DFT results

Q: What does DFT (r2SCAN) give for KGdS2 (R-3m, no. 166)?
A: The CBM effective mass is 0.53 m0.

Q: What does DFT (PBEsol) give for Ba4ZnCd (P4/nmm) (2 + 2 superlattice)?
A: The formation energy is -0.17 eV atom⁻¹.